Computed values

* K4Pt2S3Se (space group C2, No. 5): r2SCAN+SOC energy of mixing from K2PtSe2 and K2PtS2 in the Immm structure 4.681 meV/atom